First-principles data

Within B2GP-PLYP-D3(BJ)//ωB97X-D3(BJ), the gas-phase dissociative electron attachment e⁻ + Mo(iPr)F5 → Mo(iPr)F4⁻ + F (remark: not checked against measurements) is found to have a thermodynamic threshold (T = 0 K) of 0.69 eV.

Within r2SCAN, Ge on N's site in beta-Si3N4 [P63/m] (on the N site with 3 Si neighbours at a mean 1.74 Å, net spin 1 μB at charge 0 and 0 μB at charge -1, in a metastable form at charge 0) (remark: one charge is never the lowest (negative U); it has rearranged away from the named sites; other motions may carry the capture; one vibration describes it poorly; such barriers missed their lab check, and real ones can be far lower) is found to have an activation barrier for capture of a hole at charge -1, Marcus model of 0.10 eV.

Within a mean-field microkinetic model on r2SCAN+rVV10//rev-vdW-DF2 (worse than guessing on published processes), a thermal ALD recipe for Rh on Rh(111) (pulse order: Rh(EtCp)(chd), CH3CH2I, H2) (doses: 10 Pa for 2 s then 100 Pa for 10 s then 100 Pa for 10 s, with 5 s purges, chd: 1,3-cyclohexadiene) (remark: this model missed its lab check; the model has no sink for the precursor's carbon, so any that stays limits growth; no sign that the precursor is stable; the slab's lower magnetic state isn't used) is found to have an upper temperature limit of the ALD window (scanned from 50 to 400 °C) of 400 °C.

Within r2SCAN+rVV10//rev-vdW-DF2, an adlayer of Cp on Si-terminated C49-TiSi2(021) (axes a < c < b) (1.9 nm² cell) (remark: not checked against measurements) is found to have a mean reaction energy per adsorbate for forming the adlayer from CH4(g) and H2(g), at 0.5 nm⁻² of 5.97 eV, a mean reaction energy per adsorbate for forming the adlayer from CH4(g) and H2(g), at 1.1 nm⁻² of 5.97 eV, a mean reaction energy per adsorbate for forming the adlayer from CH4(g) and H2(g), at 1.6 nm⁻² of 5.99 eV, a mean reaction energy per adsorbate for forming the adlayer from CH4(g) and H2(g), at 2.1 nm⁻² of 6.08 eV, a mean reaction energy per adsorbate for forming the adlayer from CH4(g) and H2(g), at 2.6 nm⁻² of 6.14 eV and a mean reaction energy per adsorbate for forming the adlayer from CH4(g) and H2(g), at 3.2 nm⁻² of 6.16 eV.

the sublimation 1/2 Zn2(C10H24N3O)2(Me)2(s) → ZnC11H27N3O(g) (C10H24N3O has SMILES CN(C)CC([O-])(CN(C)C)CN(C)C) (molecular crystal, space group P21/c, 2 formula units per primitive cell) was studied in rev-vdW-DF2 (remark: this method missed its lab check on differences between like compounds; probably too high, as the crystal has no thermal expansion or disorder), where its ΔS_sub(298 K, 1 bar) equals 255 J/(mol K).

Within r2SCAN+rVV10, hexafluorobutadiene adsorbed on α-quartz SiO2(0001) with 9.7 geminal silanols per nm² (coverage 0.70 per nm², intact) is found to have a minimum nonbonded C(ads)···O(surf) distance of 2.91 Å.

Within ωB97M-V//ωB97X-D3(BJ), gaseous NbCl (name: niobium monochloride) is found to have a GS spin multiplicity of 5.

Within DD-PBE0 on HSE06 geometries, P on Ga's site in zinc-blende GaAs [F-43m] (charge +1, spin 1/2, about C3v symmetry, nucleus: As with 4 Ga at 2.45 to 2.47 Å, 4.0 Å from the atom with the most spin, mean of 3 alike) (remark: rough, as it's sensitive to the k-mesh; the isotropic part lacks core polarization) is found to have a Fermi contact hyperfine constant of ⁷⁵As of 10.9 MHz and a ⁷⁵As anisotropic hyperfine constant b (A∥ = a + 2b) of 2.54 MHz.

Within HSE06, wurtzite Al0.75Sc0.25N in which Ca replaces 6.25% of the cations and 2.08% of the N sites are left vacant for charge compensation (stress-free, one quasi-random Al33Sc12Ca3N47 cell) (remark: the same calculation in r2SCAN+rVV10 missed its lab check) is found to have an electromechanical coupling coefficient k_t² of 23.4 %.

Within HSE06, N on O's site next to interstitial F in monoclinic HfO2 [P21/c] (charge -1, spin 1/2, on the O site with 3 Hf at a mean 2.08 Å, about C1 symmetry, nucleus: Hf with 7 O at 2.05 to 2.31 Å and 1 F at 2.20 Å, 4.19 Å from the atom with the most spin) (remark: this charge is never the stable one; the isotropic part lacks core polarization) is found to have a ¹⁷⁷Hf Fermi contact hyperfine interaction of 5.11 MHz and a ¹⁷⁷Hf anisotropic hyperfine parameter b (A∥ = a + 2b) of 0.76 MHz.

Within ωB97M-V//ωB97X-D3(BJ), the fragmentation of gaseous InCl(NH3)⁺ to In(NH3)⁺ and a neutral Cl atom (remark: not checked against measurements) is found to have an E_diss at 0 K of 1.36 eV.

RuO(C2H5)F3 on Ru(0001) was studied in optB88-vdW//rev-vdW-DF2 (remark: the same calculation in rev-vdW-DF2 missed its lab check), where its ΔEf (vs. Ru(s), CH4(g), HF(g), H2O(g), H2(g)) equals 0.67 eV.

gaseous PdMe⁻ (anion of: methylpalladium) was studied in ωB97M-V//ωB97X-D3(BJ), where its GS spin multiplicity equals 1.

The reaction SiHCl* → Si* + HCl(g) (elimination from an adsorbed fragment; the group's Cl leaves with one of its own H atoms) bridging the two atoms of one dimer (Ge and Ge) on otherwise clean Si(001)-(2×1) with a Ge top layer (2.36 nm² cell) was studied in RPBE//r2SCAN+rVV10 (remark: not checked against measurements), where its energy of reaction to the separated products equals 1.75 eV, its reaction energy to the adsorbed products, before desorption equals 1.76 eV and its E_des of the gaseous product equals -0.01 eV.

Within LAK on r2SCAN geometries, a Ga atom (bonded to 4 O; 3.03 Å from the defect) at an O vacancy (charge 0; the missing O was bonded to 1 In, 1 Ga and 1 Zn; nearest metals In at 1.7 Å, Ga at 1.7 Å, Zn at 2.4 Å, Ga at 3.0 Å and Zn at 3.7 Å) in amorphous InGaZnO4 with a low mass density of 4.75 g cm⁻³ (remark: such values missed their lab check; a learned potential made the glass) is found to have a C_Q(⁷¹Ga) of 12.8 MHz.

Within r2SCAN ΔSCF on HSE06 geometries, an O atom (bonded to 1 H at 0.97 Å and 2 Si at 1.74 to 1.87 Å; bonded to the added H; 1.0 Å into the amorphous SiO2 from the interface) at interstitial H (charge +1; 1.2 Å into the amorphous SiO2 from the interface) in a stack of SiO2/Si(110) (remark: atoms' shifts narrowly missed their lab check; one small model of the interface) is found to have an O 1s BE shift (reference: mean peak position inside the amorphous SiO2, defect absent) of 2.34 eV.

Mo(acac)2(ad) + O(ad) → Mo(CH3C(O)CHC(CH2)O)(acac)(ad) + OH(ad) on the (321) face of molybdenum (acac: acetylacetonate) was studied in rev-vdW-DF2 (remark: this method missed its lab check), where its activation barrier with respect to the separately adsorbed reactants equals 1.01 eV.

W(NtBu)2(NMe2)2 adsorbed on fluorinated α-Al2O3(0001), with 15.3 bridging F per nm² (coverage 0.73 per nm², intact) was studied in r2SCAN+rVV10, where its adsorbate net charge from Bader analysis equals 0.05 e and its adsorption-induced change in vacuum level, ΔE_vac equals -0.04 eV.

Within PBEsol, polar orthorhombic (Pca21) ZrO2 with Fe on 12.5% of the cation sites and compensating vacancies on 3.12% of the O sites (stress-free, one quasi-random Zr28Fe4O62 cell) (remark: not checked against measurements) is found to have a mean high-frequency relative permittivity of 5.77.

A W_Ti center in anatase titanium dioxide [I4_1/amd, no. 141] was studied in r2SCAN (remark: the spin is unsure), where its number of unpaired electrons per defect of charge +2 equals 0.0 and its number of unpaired electrons per defect of charge +1 equals 1.

the reaction cyclo[C(O)CH2CHCHCHCHCH2CH]* → cyclo[C(O)CH2CHCHCHCHCHCH]* + H* on Cu(111) was studied in harmonic transition-state theory on optB88-vdW//rev-vdW-DF2 (remark: the same calculation in rev-vdW-DF2 missed its lab check on barriers), where its log10 k_fwd (s⁻¹) at 200 °C equals 4.6, its log10 k_fwd (s⁻¹) at 300 °C equals 6.1, its log10 k_fwd (s⁻¹) at 400 °C equals 7.2 and its 300 °C reverse rate constant per site at unit coverages, log10(k/s⁻¹) equals 5.8.

Within one-shot HSE06 on r2SCAN+rVV10 orbitals and geometries, a freestanding Hf0.5Zr0.5O2 membrane with (001) faces and 6 cation layers, derived from the monoclinic P21/c polymorph (Hf and Zr in alternate planes, bare) (remark: not checked against measurements; the k-mesh can miss a band edge) is found to have an electron affinity (E_vac − bulk EC), higher-E_vac face of 2.95 eV and an E_vac − E_CBM(bulk) at the face with the lower vacuum level of 2.85 eV.

Within PBE0-D3(BJ)//ωB97X-D3(BJ), electron-impact dissociative attachment of C2HF5 gas forming CHF2CF2 and F⁻ (parent molecule: pentafluoroethane) (remark: not checked against measurements) is found to have a thermodynamic threshold (T = 0 K) of 1.99 eV.

Within B2GP-PLYP-D3(BJ)//ωB97X-D3(BJ), gaseous Mo(O)Et (name: ethyloxomolybdenum) (remark: not checked against measurements) is found to have a vertical ionization energy of 7.20 eV.

(tert-butylimido)tris(dimethylamido)tantalum adsorbed on clean tungsten (110) surface (1.13 nm² cell, gas at 10 Pa) was studied in transition-state theory on rev-vdW-DF2//r2SCAN+rVV10 (remark: this method missed its lab check on desorption), where its log10 of the fractional coverage of physisorbed or chemisorbed intact molecules in equilibrium with the gas at 250 °C, not counting reactions equals 0.0.

the reaction CoCp(CO)2(g) + 2 SiH4(g) → CoSi2(s) + 5/2 C2H2(g) + 2 CO(g) + 4 H2(g) was studied in rev-vdW-DF2 (remark: this method missed its lab check, putting depositions too far uphill), where its reaction energy (electronic) equals 5.22 eV, its reaction free energy at 200 °C with each gas at 1 bar equals 1.23 eV, its reaction free energy at 300 °C with each gas at 1 bar equals 0.49 eV and its reaction free energy at 400 °C with each gas at 1 bar equals -0.26 eV.

Within PBEsol, polar orthorhombic (Pca21) Hf0.5Zr0.5O2 with Ca on 3.12% of the cation sites and compensating vacancies on 1.56% of the O sites ((111) film at +1% biaxial strain, one quasi-random Zr16Hf15CaO63 cell, uniform polarization reversal with the polar and spacer layers swapping roles) (remark: the same calculation in r2SCAN+rVV10 missed its lab check; real films switch at far lower fields) is found to have a theoretical intrinsic coercivity from the steepest slope of the polarization-reversal path, forward of 9.7 MV/cm and an intrinsic Ec from the steepest slope of the path (backward) of 9.9 MV/cm.

the third transition state in the aqueous cleavage of the Si-O bond of Si(OSi(OH)3)(OH)2-OSi(OH)3 (a cluster model of SiO2) by water (3 further explicit waters, in pure water, associative path; at this point: Si-O breaks) was studied in ωB97M-V/SMD//B3LYP-D4 (remark: a structure keeps a stray imaginary mode), where its Wiberg bond index of the Si–O bond to the leaving group equals 0.23, its intrinsic atomic orbital (IAO) charge on the Si center equals 1.90 e and its intrinsic atomic orbital (IAO) charge of the departing oxygen equals -0.86 e.

Within HSE06 + one-dimensional multiphonon theory, Ni_i-Zn_Si in silicon (net spin 2 μB at charge 0 and 1 μB at charge -1) (remark: the spin is unsure; from an extrapolated curve; other routes probably dominate; such values missed their lab check badly, and real capture can be far faster) is found to have an electron capture cross-section σn at 300 K via direct multiphonon emission, defect charge q = 0 before capture of 2.1e-22 cm², an electron capture cross-section σn at 450 K via direct multiphonon emission, defect charge q = 0 before capture of 7.8e-21 cm², a Cn (300 K, direct multiphonon capture, defect charge q = 0 before capture) of 4.4e-15 cm³/s and an Eσ for electron capture near 300 K, initial charge state q = 0 of 0.24 eV.

Within B2GP-PLYP-D3(BJ)//ωB97X-D3(BJ), gaseous WCl5(NCO) (name: pentachloro(isocyanato)tungsten) (remark: not checked against measurements) is found to have a vertical ionization energy of 10.94 eV, an adiabatic IE of 9.95 eV, an E(neutral) − E(anion) with both at the neutral equilibrium geometry of 3.68 eV, an adiabatic electron affinity EA_ad of 3.92 eV and a vertical detachment energy (VDE) of the anion of 4.01 eV.

Cu2As [P4/nmm, no. 129] was studied in TASK (remark: not checked against measurements), where its spin-summed Fermi surface area equals 29.2 Å⁻², its average Fermi velocity equals 8.67 ×10⁵ m/s and its density of states at the Fermi level equals 0.306 states/(eV atom).

Within B3LYP-D4/C-PCM with no outer waters, aqueous [VF6]³⁻ (octahedral, triplet) is found to have a d(V–F) of 1.974 Å.